1. cubic PbS(110)/tetragonal Bi2O2Se(103) junction: r2SCAN+rVV10 work of separation W_sep 0.684 J m-2, shortest interatomic distance across the interface 2.34 angstrom, interfacial dipole energy -0.128 eV
2. cubic La2O3(110)/cubic CdTe(110) junction: r2SCAN+rVV10 work of separation W_sep 0.424 J m-2, shortest interatomic distance across the interface 2.13 angstrom, interfacial dipole energy -1.12 eV
3. Fm-3m CaF2(111) on R-3m MgAl2Se4(0001), fit 2: r2SCAN+rVV10 work of separation W_sep 0.199 J m-2, shortest interatomic distance across the interface 3.09 angstrom, interfacial dipole energy 0.126 eV
4. Pnma P2O5(100) on F-43m AlSb(110): r2SCAN+rVV10 work of separation W_sep 0.0630 J m-2, shortest interatomic distance across the interface 2.04 angstrom, interfacial dipole energy -0.485 eV